Calculated properties

BaO [F-43m] | r²SCAN | magnetic moment per atom 0.00 Bohr magnetons per atom
GeSi2N4 [R-3, rhombohedral] | r²SCAN | magnetic moment per atom 0.00 Bohr magnetons per atom
CdZnInSbTe2 [Cm, monoclinic] | r²SCAN+rVV10 | magnetic moment per atom 0.00 Bohr magnetons per atom
scandium aluminum oxide (ScAlO3) [Pbcn, orthorhombic] | r²SCAN | magnetic moment per atom 0.00 Bohr magnetons per atom
(NO)F·3HF [R3, rhombohedral] | r²SCAN+rVV10 | magnetic moment per atom 0.00 Bohr magnetons per atom
silver tantalum oxide (AgTaO3) [R-3, rhombohedral] | HSE | magnetic moment per atom 0.00 Bohr magnetons per atom
Hf-Ta-Nb-Ga compound HfTa2Nb3Ga2 [Pmm2, orthorhombic] | r²SCAN | magnetic moment per atom 0.00 Bohr magnetons per atom
TeSeO4 [Pbam, orthorhombic] | HSE06+D3 | magnetic moment per atom 0.00 Bohr magnetons per atom